{"compound": "Mg3HgO4", "space_group": "Cmmm", "system": "-0.75% biaxial strain in the (100) plane", "method": "SCAN", "volume per atom [Å3/atom]": 11}
{"compound": "B1 BaO", "method": "TPSS", "directionally averaged hole effective mass (harmonic mean) [m_0]": 1.031}
{"compound": "Sr3InNbO7", "space_group": "I4mm", "method": "GGA-PBEsol", "formation enthalpy [eV per atom]": -2.7}
{"compound": "B27 TiSi", "method": "GGA-PBEsol", "volume per atom [Å3/atom]": 15}
{"compound": "Ag2In2SeS3", "space_group": "C2", "method": "PET-MAD-S 1.6 (machine-learned potential)", "GH [GPa]": 11.03, "E_VRH [GPa]": 30.84, "ν_VRH": 0.398, "aggregate compressional wave velocity VP [km/s]": 3.582, "transverse wave speed cT in a polycrystalline solid [km/s]": 1.473, "Debye temperature (elastic) [K]": 169.0}
{"compound": "NaTmO2", "space_group": "I4_1/amd", "system": "+3% biaxial strain in the (001) plane", "method": "GGA-PBE", "lattice parameter along the a axis [Å]": 4.723, "c-axis length [Å]": 10.00, "mass per unit volume [g cm⁻³]": 6.668, "mean NN distance [Å]": 2.287, "shortest Tm–neighbor distance in the first coordination shell [Å]": 2.258, "maximum first-shell bond length around thulium [Å]": 2.374}
{"compound": "MoP", "space_group": "P6_3/mmc", "method": "GGA-PBE", "density of states within about 0.2 eV of the Fermi energy [states/eV per atom]": 0.426}
{"compound": "rutile CrO2", "space_group": "P42/mnm", "system": "started as rutile", "method": "HSEsol", "largest local magnetic moment (spin contribution) [μB]": 2.310}
{"compound": "PbAl2ZrO6", "space_group": "I-42m", "method": "MACE-MPA-0 (machine-learned potential)", "volume per atom [Å3/atom]": 11}
{"compound": "Yb2SO", "space_group": "P4/mmm", "system": "-2% biaxial strain in the (001) plane", "method": "GGA-PBE", "remark": "doubtful", "lattice parameter along the a axis [Å]": 3.631, "mean NN distance [Å]": 2.568, "shortest O–neighbor distance in the first coordination shell [Å]": 2.568}
{"compound": "Pb2SiSe4", "space_group": "P21/c", "system": "+3% uniaxial strain along [001]", "method": "GGA-PBE", "total energy per atom referenced to zero strain [meV/atom]": 1.320, "σ (uniaxial, tension positive) [GPa]": 0.470}
{"compound": "CoAg", "space_group": "R-3m", "system": "spins alternating (0001) planes", "method": "GGA-PBEsol", "mass per unit volume [g cm⁻³]": 10.07, "mean NN distance [Å]": 2.674}